crystal; symmetry; system; functional; density of states within about 0.2 eV of the Fermi level [states/eV per atom]
(110)-oriented monoclinic Ti6C3O2 surface; C2/m; d_slab = 13.0 Å; AM05; 0.463